DFT results

C12H10Br2N2 (space group P21/c) was studied in r²SCAN+rVV10 shifted to the HSE06 gap, where its real part of the refractive index for E ∥ b at 589 nm equals 1.77, its c-axis refractive index at 589 nm equals 1.96 and its refractive index along the a axis at 589 nm equals 2.12.

Within r²SCAN+rVV10 shifted to the HSE06 gap, Ca2GaGeP (space group P21/m) is found to have a real part of the refractive index for E ∥ b at 589 nm of 3.49, an index of refraction at 589 nm for light polarized perpendicular to the ab-plane of 3.65 and a refractive index along the a axis at 589 nm of 4.42.

Within r²SCAN+rVV10 shifted to the HSE06 gap, Tl2LaP2S7 (space group C2/m) is found to have a real part of the refractive index at 589 nm with the electric field 15° off the a axis of 2.45, a real part of the refractive index for E ∥ b at 589 nm of 2.57 and an index of refraction at 589 nm for light polarized 33° from the c-axis of 2.60.

Within r²SCAN+U+rVV10 shifted to the HSE06 gap, Cs2PbFeBr6 (space group Immm) is found to have a refractive index along the a axis at 589 nm of 2.08, a real part of the refractive index for E ∥ b at 589 nm of 2.07 and a c-axis refractive index at 589 nm of 2.07.

CoGeOS (space group P21/m) was studied in r²SCAN+rVV10 shifted to the HSE06 gap, where its real part of the refractive index for E ∥ b at 589 nm equals 2.82, its real part of the refractive index at 589 nm with the electric field 16° off the a axis equals 2.48 and its index of refraction at 589 nm for light polarized 18° from the c-axis equals 2.87.

Within r²SCAN shifted to the HSE06 gap, Rb3Hg2F9 (space group P-3m1) is found to have a refractive index for 589 nm light polarised normal to the c axis of 0.39 and a c-axis refractive index at 589 nm of 0.55.

Within r²SCAN shifted to the HSE06 gap, CsRb2NpO5 (space group Immm) is found to have a refractive index along the a axis at 589 nm of 1.90, a real part of the refractive index for E ∥ b at 589 nm of 1.90 and a c-axis refractive index at 589 nm of 1.91.

Pb4Ti3TeO13 (space group R3m) was studied in r²SCAN shifted to the HSE06 gap, where its refractive index for 589 nm light polarised normal to the c axis equals 2.62 and its c-axis refractive index at 589 nm equals 2.50.

Within r²SCAN shifted to the HSE06 gap, Rb4K2In2O5 (space group C2/m) is found to have a real part of the refractive index at 589 nm with the electric field 8° off the a axis of 1.94, a real part of the refractive index for E ∥ b at 589 nm of 1.94 and an index of refraction at 589 nm almost perpendicular to the ab-plane of 2.33.

LiV4O10 (space group P1) was studied in r²SCAN+U shifted to the HSE06 gap, where its index of refraction at 589 nm for light polarized 53° from the c-axis equals 2.03, its real part of the refractive index at 589 nm with the electric field 31° off the a axis equals 2.21 and its index of refraction at 589 nm along a principal axis tilted 49° from b equals 2.48.

ScNbNi2Sn2 (space group Pmn21) was studied in r²SCAN shifted to the HSE06 gap, where its refractive index along the a axis at 589 nm equals 5.66, its real part of the refractive index for E ∥ b at 589 nm equals 4.53 and its c-axis refractive index at 589 nm equals 5.67.

Within r²SCAN shifted to the HSE06 gap, Ti2GeO6 (space group P42/mnm) is found to have a refractive index for 589 nm light polarised normal to the c axis of 2.32 and a c-axis refractive index at 589 nm of 2.49.